Computed values

Formula	Space group	System	Functional	Remark	Result	experiment
KBaVO4	Pnma	-	DFT-HSE06	-	computed E_gap 5.64 eV	-
akimotoite (MgSiO3)	R-3	-	DFT-r2SCAN	-	enthalpy of formation -2.96 eV/atom	formation enthalpy = -3.0875 eV/atom (ilmenite, 298 K)
CsTaF6	R-3	gap: own, wavelength: 589, thickness: 500	r2SCAN with independent particles and r2SCAN's gap	-	high-frequency dielectric constant ε∞ in the independent-particle approximation 2.38	-
SrTa4O11	P6_322	-	r2SCAN+rVV10	-	enthalpy of formation -3.26 eV/atom	-
B2 MgTl	Pm-3m	-	DFT-PBEsol	-	clean-limit coherence length 642 nm; λ⟨ω²⟩ 70 meV²; relative spread of the superconducting gap Δk across the Fermi surface 32 %; London magnetic penetration depth of the defect-free crystal 29 nm; logarithmic average phonon frequency ω_log 6.1 meV; depairing current density Jd of the defect-free crystal 19 MA/cm²	-
Mg2V2O7	C2/m	-	DFT-r2SCAN	-	mass per unit volume 3.29 g/cc; energy above the lowest-energy combination of other phases 14 meV atom⁻¹; cohesive energy 5.74 eV/atom	Mg2V2O7 (triclinic, P-1): density = 3.1 g/cm³ (observed density)
HBO2	P2_1	gap: G0W0, wavelength: 157, thickness: 500	G₀W₀@r2SCAN	-	computed G0W0 band gap to which the spectrum is shifted 10.86 eV	-
CaCN2	R-3m	-	G₀W₀@r2SCAN	-	minimum direct gap from r²SCAN-based G₀W₀ 6.60 eV; ΔEg (direct minus fundamental, G0W0 from r²SCAN) 0.68 eV	-
U2Hf	P6/mmm	-	DFT-r2SCAN	-	computed E_gap 0.00 eV	-
Ca4Hg3Zn4F18	P-1	-	r2SCAN with independent particles and HSE06's gap, where absorption reaches 1 per μm	by direct transitions alone, 0.30 eV above the indirect gap	absorption onset (α = 1 μm⁻¹) 3.43 eV	-
Mg2OsH6	R-3	-	DFT-r2SCAN	-	frequency of the most intense infrared-active mode 1885 cm-1; IR intensity of the strongest mode 1939 km/mol per formula unit; total IR intensity per unit volume 65.05 km/mol per Å³; fraction of the total IR intensity in the strongest line 41 %; ω_max(Γ) without LO-TO splitting 2145 cm-1	-
stolzite (PbWO4)	-	temperature: 300	Boltzmann equation in PET-MAD, on a structure that the potential relaxed and DFT didn't	-	κC/(κP + κC) at 300 K (phonon BTE, ML potential) 26 %; Γ_4ph/Γ_total of heat-carrying modes (300 K, BTE, ML potential) 18 %; thermal-conductivity-weighted median phonon mean free path at 300 K from the BTE with a machine-learning interatomic potential 3.4 nm	-
Y2O2Te	I4/mmm	-	r2SCAN, harmonic	-	r2SCAN frequency of the lowest optical mode at Γ (negative values denote imaginary frequencies) 66 cm-1; highest Γ-point phonon frequency without LO-TO splitting (r2SCAN) 516 cm-1; lowest r2SCAN phonon frequency at zone-boundary points q = G/2 (negative if imaginary) -37 cm-1; largest-magnitude imaginary frequency in the r2SCAN phonon spectrum (shown as negative, 0 if none) -37 cm-1; max. phonon freq. (r2SCAN) 594 cm-1	-
CsAuF3	I4/mmm	-	DD-RSH-CAM with spin-orbit coupling	-	computed E_gap 2.12 eV	-
Ti3O5F	P4/mmm	-	r2SCAN+rVV10	-	enthalpy of formation -3.29 eV/atom	-
RbSnSiH	P3m1	temperature: 300, bands: hse06, carriers: electrons, doping: 19	perturbation theory (r2SCAN)	-	ε∞ (AMSET input) 8.4	-